Calculated properties

Calculations on SrCo2Al9 [P6/mmm, #191] with r2SCAN meta-GGA yield a density of 3.58 g/cm³, an energy above competing phases of -53 meV/atom, a cohesive energy of 4.03 eV/atom and a states at Fermi level of 0.13 per eV per atom. As measured, SrCo2Al9 (P6/mmm) has a density of 3.49 g/cm³ (single crystal, measured density).